DFT results

[PBEsol] Mn2Ge3S2Se3 in R3m, at 0.5 GPa: a = 3.783 angstrom, lattice parameter c = 46.66 angstrom, crystal density = 5.417 g/cc, mean nearest-neighbour distance = 2.647 angstrom, average distance from the Mn site to its 6 nearest neighbors = 2.635 angstrom